First-principles data

When FePt5Ga2 (Cmmm) is calculated with r²SCAN, the net moment is 0.00 μB/atom.

When KPtGa2 (R-3m) (element: K) is calculated with PBEsol, harmonic, the root-mean-square displacement of K along one axis at 298 K by PBEsol is 0.164 Å.

We ran r²SCAN on Mo4TcGeB2 (I4/mcm) and found that its shear modulus is 120 GPa and its Young's modulus is 315 GPa.

When Ruddlesden–Popper Cs2PbI2Cl2 is calculated with r²SCAN, the electronic permittivity by r2SCAN is 3.49.